With rVV10, we obtain for Ag2RuBr6 [R-3] a heat of formation of -0.58 eV/atom.
Calculations on tetragonal TaRhNiZn [#119] with PBEsol yield a density of states within about 0.2 eV of the Fermi energy of 0.541 states/eV per atom, a Fermi-surface average of v_F of 1.762 10⁵ m/s, a G_VRH of 67.48 GPa, a Young's modulus E in the Hill approximation of 184.1 GPa, a c11 of 252.4 GPa and a c12 of 220.3 GPa.